Calculated properties

PBE+D3(BJ) run on HfTiN2Cl2 (space group P21/m), sheet, 1 layer finished: ⟨d_NN⟩ = 2.188 Å, thickness between the outermost atoms = 5.700 Å, unit-cell edge length a = 3.373 Å, unit-cell parameter b = 8.015 Å
PBEsol run on ScAlO3 (space group R3c), (11-20) surface, 7.6 Å film finished: ⟨d_NN⟩ = 1.895 Å, vertical distance between the film's topmost and bottommost nuclei = 6.646 Å, minimum nearest-neighbour distance = 1.806 Å
PBEsol run on LiInTe2 (space group P3m1), (11-20) surface, 6.8 Å film finished: ⟨d_NN⟩ = 2.695 Å, vertical distance between the film's topmost and bottommost nuclei = 5.171 Å, minimum nearest-neighbour distance = 2.625 Å
PBEsol run on CdHgSeTe(11-20) slab (space group R3m), 4.5 Å film finished: ⟨d_NN⟩ = 2.621 Å, vertical distance between the film's topmost and bottommost nuclei = 2.987 Å, minimum nearest-neighbour distance = 2.561 Å
PBEsol run on LiSnSb(100) slab (space group Cmc21), 4.3 Å film finished: ⟨d_NN⟩ = 2.765 Å, vertical distance between the film's topmost and bottommost nuclei = 2.670 Å, minimum nearest-neighbour distance = 2.711 Å
PBE run on dhcp K(10-10) slab, 12.2 Å film finished: ⟨d_NN⟩ = 4.616 Å, vertical distance between the film's topmost and bottommost nuclei = 10.44 Å, minimum nearest-neighbour distance = 4.613 Å
PBE run on tetragonal SrMoO4(001) slab, 6.1 Å film finished: ⟨d_NN⟩ = 1.904 Å, vertical distance between the film's topmost and bottommost nuclei = 4.891 Å, minimum nearest-neighbour distance = 1.760 Å
PBEsol run on TiSiGe (space group P2/c), (001) surface, 12.0 Å film finished: ⟨d_NN⟩ = 2.528 Å, vertical distance between the film's topmost and bottommost nuclei = 11.15 Å, minimum nearest-neighbour distance = 2.452 Å
PBEsol run on ZnGaPS (space group R3m), (11-20) surface, 7.6 Å film finished: ⟨d_NN⟩ = 2.298 Å, vertical distance between the film's topmost and bottommost nuclei = 6.292 Å, minimum nearest-neighbour distance = 2.270 Å
PBEsol run on Cs2HfCl6(111) slab (space group Fm-3m), 6.0 Å film finished: ⟨d_NN⟩ = 2.688 Å, vertical distance between the film's topmost and bottommost nuclei = 2.815 Å, minimum nearest-neighbour distance = 2.449 Å
PBEsol run on ordered Si0.5Ge0.5O2 (space group P1) (remark: doubtful) finished: ⟨d_NN⟩ = 1.655 Å, unit-cell parameter c = 7.280 Å, average distance between Ge and its 4 nearest neighbours = 1.747 Å
rev-vdW-DF2 run on graphite (C) (space group P63/mmc), 2D sheet, 2 layers finished: ⟨d_NN⟩ = 1.423 Å, thickness between the outermost atoms = 3.341 Å, average interlayer spacing = 3.340 Å
LDA run on InAlPSb(11-20) slab (space group R3m), 6.3 Å film finished: ⟨d_NN⟩ = 2.485 Å, vertical distance between the film's topmost and bottommost nuclei = 5.136 Å, minimum nearest-neighbour distance = 2.346 Å
r²SCAN+D3(BJ) run on ZnSn3O4 (space group I4mm), 2D sheet, 2 layers finished: ⟨d_NN⟩ = 2.072 Å, thickness between the outermost atoms = 6.962 Å, average interlayer spacing = 4.647 Å
PBEsol run on RhO2(001) slab (space group P42/mnm), 7.7 Å film finished: ⟨d_NN⟩ = 1.901 Å, vertical distance between the film's topmost and bottommost nuclei = 6.250 Å, minimum nearest-neighbour distance = 1.871 Å
r²SCAN+D3(BJ) run on 4H-CdI2, 2D sheet, 1 layer finished: ⟨d_NN⟩ = 3.004 Å, thickness between the outermost atoms = 3.454 Å, unit-cell edge length a = 4.258 Å